First-principles data

Crystal; Symmetry; Theory; Self-consistent anisotropy constant K in r2SCAN [MJ/m³]; Self-consistent anisotropy energy per magnetic atom in r2SCAN [meV]
Mn11Pb2As6; P-3m1; r²SCAN with spin-orbit coupling, self-consistent; 10.07; 2.081